First-principles data

Nb$_{3}$Sb on AlGaN$_{2}$(0001) / r2SCAN / interfacial energy per unit area (γ$_{int}$) 0.89 J m-2
P6/mmm HfB2(11-20) on I41/a CaZnF4(001) / r2SCAN+rVV10 / closest atomic contact across the interface 2.10 angstrom / interfacial dipole 0.16 eV